Simulation summary

Hf6N2O in P-31m, on the lattice of Ti6N2O | WC | DOS near E_F (about ±0.2 eV) 0.642 states/eV per atom
PtAlSi in F-43m | SG4 | DOS near E_F (about ±0.2 eV) 0.324 states/eV per atom | mean Fermi velocity ⟨v_F⟩ 9.350 10⁵ m/s | modulus of rigidity (Hill average) 39.15 GPa | E_Hill 108.8 GPa | C11 197.4 GPa | C12 147.5 GPa
Nb2TaMo2 in I4/mmm | OFR2 | DOS near E_F (about ±0.2 eV) 0.806 states/eV per atom
BaSrZnGe in R3m | DFT-PBEsol | DOS near E_F (about ±0.2 eV) 0.515 states/eV per atom | mean Fermi velocity ⟨v_F⟩ 2.591 10⁵ m/s | modulus of rigidity (Hill average) 14.46 GPa | E_Hill 36.30 GPa | C11 71.58 GPa | C12 12.72 GPa
MgAgAs in P4/nmm, lattice parameters set to MgAgSb values | rMS-RPBEl | DOS near E_F (about ±0.2 eV) 0.102 states/eV per atom
Zr5Zn in P-62m, +0.75% shear strain between [1-100] and [11-20] | r²SCAN+rVV10 | DOS near E_F (about ±0.2 eV) 0.848 states/eV per atom
VNi3Se4 in P-43m | DFT-HSE06 | DOS near E_F (about ±0.2 eV) 0.976 states/eV per atom
Ag5Sn in R32 | DFT-PBEsol | DOS near E_F (about ±0.2 eV) 0.267 states/eV per atom
Cr6AlGe in Pm-3, lattice parameters set to Mo6AlGe values | DFT-HSE06 | DOS near E_F (about ±0.2 eV) 0.507 states/eV per atom
Co3Si in Fm-3m | LAK | DOS near E_F (about ±0.2 eV) 0.693 states/eV per atom | mean Fermi velocity ⟨v_F⟩ 3.827 10⁵ m/s | near-E_F spin polarization -57.34 % | highest spin magnetic moment among all atomic sites 1.993 Bohr magnetons
TaMo2C in P6_3/mmc | SCAN | DOS near E_F (about ±0.2 eV) 0.711 states/eV per atom
C11b Cr2Al | MS2 | DOS near E_F (about ±0.2 eV) 0.700 states/eV per atom | mean Fermi velocity ⟨v_F⟩ 3.340 10⁵ m/s
Sc2Zn3Al in Cm | SG4 | DOS near E_F (about ±0.2 eV) 0.731 states/eV per atom
Sc2AuIn in P4/mmm, at p = 2 GPa | DFT-HSE06 | DOS near E_F (about ±0.2 eV) 0.387 states/eV per atom
WRuCoNi in Pmmm, +3% (001) biaxial strain | WC | DOS near E_F (about ±0.2 eV) 0.827 states/eV per atom | mean Fermi velocity ⟨v_F⟩ 2.566 10⁵ m/s | near-E_F spin polarization -30.76 % | highest spin magnetic moment among all atomic sites 0.565 Bohr magnetons
AgTlSe2 in R-3m | WC | DOS near E_F (about ±0.2 eV) 0.634 states/eV per atom | mean Fermi velocity ⟨v_F⟩ 5.595 10⁵ m/s